Simulation summary

We ran scalar-relativistic CCSD(T) on the fluorine–vanadium neutral-atom pair in isolation (lowest-energy state found, separate α and β spatial orbitals) (remark: unlike r2SCAN's) and found that its net number of unpaired spins (0.125 Å apart) is 0.00, its net number of unpaired spins (0.15 Å apart) is 0.00, its net number of unpaired spins (1.3 Å apart) is 2 and its net number of unpaired spins (1.4 Å apart) is 2. We ran PBE0-D3(BJ)//ωB97X-D3(BJ) on the gas-phase dissociative electron attachment e⁻ + Si(NEtMe)(OMe)3 → Si(OMe)3 + NEtMe⁻ (remark: not checked against measurements) and found that its thermochemical threshold energy at 0 K is 3.64 eV. We ran PBEsol on HSE06 geometries on the point defect N_O in α-quartz germania [P3_121, no. 152] (charge 0, spin 1/2, about C1 symmetry, nucleus: Ge with 3 O at 1.74 to 1.75 Å and 1 N at 1.82 Å, 1.82 Å from the atom with the most spin, mean of 2 alike) and found that its quadrupole coupling eQVzz/h of ⁷³Ge is 17.0 MHz and its net spin on the atom (in its Voronoi cell) is 0.002 electrons. We ran r2SCAN-D4/SMD//B3LYP-D4 with no outer waters on the complexation equilibrium [GaCl(H2O)5]²⁺ + Cl⁻ ⇌ [GaCl2(H2O)4]⁺ + H2O in water (remark: the same calculation in ωB97M-V/SMD missed its lab check; the method's mean absolute error on like measurements is 8.8 log units) and found that its log10 of the binding constant at 25 °C is 11.6.